First-principles data

DFT (r2SCAN) run on orthorhombic Ca2Pt2Ag(112) surface (#71) finished: surface energy γ = 0.9 J/m^2
DFT (r2SCAN) run on La2SeF4 (R-3m), (0001) surface finished: surface energy γ = 0.7 J/m^2
r2SCAN+rVV10 run on BaCdO2 (Pnma), (102) surface finished: surface energy γ = 1.0 J/m^2
hybrid DFT (HSE06) run on monoclinic NaNb3O8 (#14) finished: εs = 28
DD-RSH-CAM with spin-orbit coupling run on tetragonal ZnBeO2 (#122) finished: computed band gap = 6.3 eV
hybrid DFT (HSE06) run on monoclinic wolframite ScNbO4 finished: BTE-calculated κ_latt in the direction of easiest heat flow at 300 K (DFT-HSE06) = 10.83 W m-1 K-1
r2SCAN+U+rVV10 run on monoclinic Li4Co3Ti3Sb2O16 (#8) finished: atomic volume = 10 Å3/atom
DFT (r2SCAN) run on hexagonal Rh7B3 (#186) finished: bulk elastic modulus = 258 GPa